Q: What does HSE06 ΔSCF on r²SCAN+rVV10 geometries give for a surface N atom (bonded to 2 H and 2 Si; donating 2 H bonds to N; 1.4 Å below the adsorbate-free surface's top heavy atom) beside the adsorbed product of the step N-MoCl4* + N2H4 → N-MoCl3(NHNH2)* + HCl (earlier: MoCl5 binds at N-H and loses Cl as HCl) on (0001)-oriented β-Si$_3$N$_4$ with surface concentrations of 6.0 × 10¹⁴ NH$_2$/cm² and 6.0 × 10¹⁴ NH/cm² (coverage 0.67 per nm²) (remark: its lab check passed, but had no case like this; the product may have lower forms)?
A: The N 1s core ionization energy (relative to the vacuum level of the surface with no adsorbate, calibrated using one experimental peak) is 402.90 eV and the ΔBE(N 1s) vs. the substrate peak is 2.47 eV.

Q: What does r²SCAN ΔSCF on r²SCAN+rVV10 geometries give for an N atom (in C6H20AlN3; bonded to H, 2 C and Al) of reacted Al(NMe2)3 (turned into C6H20AlN3 (with H2 from the slab, on O)) on amorphous SiO2 with 4.1 OH per nm² (coverage 0.69 per nm²) (remark: its lab check passed, but had no case like this; one small patch, and a learned potential made the glass; the surface is metastable, as it has a lower form; other products may be lower)?
A: The N 1s core ionization energy (relative to the vacuum level of the surface with no adsorbate, calibrated using one experimental peak) is 406.71 eV.